First-principles data

[LDA] In12TeSe10S, sheet: valence band maximum below the vacuum level = 6.06 eV